Q: What does isotropic Eliashberg theory in PBEsol give for SrAu2GaSi in P4/nmm?
A: The superconducting critical temperature Tc from the isotropic Eliashberg equations is 1.2 K.

Q: What does isotropic Eliashberg theory in PBEsol give for Zr2MoAu in P4/mmm?
A: The superconducting critical temperature Tc from the isotropic Eliashberg equations is 1.6 K.

Q: What does isotropic Eliashberg theory in PBEsol give for BaIrIn2 in Cmcm?
A: The superconducting critical temperature Tc from the isotropic Eliashberg equations is 0.2 K.

Task: estimate the isotropic Eliashberg theory in r2SCAN result for Ti3ON2 in Immm.
Answer: superconducting critical temperature Tc from the isotropic Eliashberg equations 18.7 K

Task: estimate the isotropic Eliashberg theory in r2SCAN result for TlSe in R-3m.
Answer: superconducting critical temperature Tc from the isotropic Eliashberg equations 0.2 K

Task: estimate the isotropic Eliashberg theory in PBEsol result for LuAu4 in I4/m.
Answer: superconducting critical temperature Tc from the isotropic Eliashberg equations 0.0 K

Task: estimate the isotropic Eliashberg theory in PBEsol result for Th2CP in R-3m.
Answer: superconducting critical temperature Tc from the isotropic Eliashberg equations 1.4 K

Q: What does isotropic Eliashberg theory in r2SCAN give for Y2C2HBr in Cm?
A: The superconducting critical temperature Tc from the isotropic Eliashberg equations is 10.2 K.

Q: What does isotropic Eliashberg theory in PBEsol give for YScCo4Si2B2 in P4/mmm?
A: The superconducting critical temperature Tc from the isotropic Eliashberg equations is 0.0 K.

Task: estimate the isotropic Eliashberg theory in PBEsol result for RaAuH2 in P4/mbm.
Answer: superconducting critical temperature Tc from the isotropic Eliashberg equations 3.0 K

Task: estimate the isotropic Eliashberg theory in PBEsol result for LiTi2In3 in P4/mmm.
Answer: superconducting critical temperature Tc from the isotropic Eliashberg equations 0.0 K

Task: estimate the isotropic Eliashberg theory in PBEsol result for TaNb2Sn in P42/mmc.
Answer: superconducting critical temperature Tc from the isotropic Eliashberg equations 13.9 K
Experiment gives TaNb2Sn (Pm-3n) a superconducting temperature of 16.4 K.

Q: What does isotropic Eliashberg theory in PBEsol give for LiRuIn2 in Fm-3m?
A: The superconducting critical temperature Tc from the isotropic Eliashberg equations is 0.0 K.

Q: What does isotropic Eliashberg theory in PBEsol give for LiBe2P2 in P-3m1?
A: The superconducting critical temperature Tc from the isotropic Eliashberg equations is 4.4 K.

Task: estimate the isotropic Eliashberg theory in PBEsol result for Ca2TaWN4 in P-6m2.
Answer: superconducting critical temperature Tc from the isotropic Eliashberg equations 8.4 K

Q: What does isotropic Eliashberg theory in PBEsol give for Hf2BTe in P6_3/mmc?
A: The superconducting critical temperature Tc from the isotropic Eliashberg equations is 0.8 K.

Task: estimate the isotropic Eliashberg theory in PBEsol result for LiScSiAs in P4/nmm.
Answer: superconducting critical temperature Tc from the isotropic Eliashberg equations 5.6 K

Q: What does isotropic Eliashberg theory in r2SCAN give for Cu2TlIn6Bi in P4mm?
A: The superconducting critical temperature Tc from the isotropic Eliashberg equations is 2.5 K.

Task: estimate the isotropic Eliashberg theory in PBEsol result for BiPtBr in P4/nmm.
Answer: superconducting critical temperature Tc from the isotropic Eliashberg equations 1.3 K

Q: What does isotropic Eliashberg theory in PBEsol give for TiPd3Zn2H in P4/mmm?
A: The superconducting critical temperature Tc from the isotropic Eliashberg equations is 0.1 K.

Task: estimate the isotropic Eliashberg theory in PBEsol result for TiP in P6_3/mmc.
Answer: superconducting critical temperature Tc from the isotropic Eliashberg equations 0.0 K

Q: What does isotropic Eliashberg theory in PBEsol give for ReTcZn in P-3m1?
A: The superconducting critical temperature Tc from the isotropic Eliashberg equations is 1.9 K.

Q: What does isotropic Eliashberg theory in PBEsol give for TlPb3 in Pm-3m?
A: The superconducting critical temperature Tc from the isotropic Eliashberg equations is 4.1 K.

Task: estimate the isotropic Eliashberg theory in PBEsol result for AcTc2Ru2Ge2 in Cmmm.
Answer: superconducting critical temperature Tc from the isotropic Eliashberg equations 0.0 K